## Ga$_{9}$Sb$_{7}$Se$_{9}$ [P3, #143]
r2SCAN+D4 results
formation energy per atom: -0.5 eV per atom